Calculated properties

- hafnium dioxide (Pmn2_1, no. 31): GGA-PBEsol (remark: doubtful) CBM effective mass 1.13 m_e